DFT results

* La9 O5 Sb5 in P4/n, no. 85, (001) face: r2SCAN (remark: on (001), next to La) r²SCAN co-adsorption energy of adjacent NH$_{3}$ fragments -1.27 eV